Computed values

crystal, space group, system, functional, RPA relative energy of the α-NaFeO2-type phase [meV per atom], magnitude of the RPA total-energy difference relative to the α-NaFeO2-type phase [meV per atom]
tetragonal HgGeSb2, "I-42d, tetragonal", type: NaFeO2, the RPA on a second structure type (on r2SCAN's orbitals), 65, 65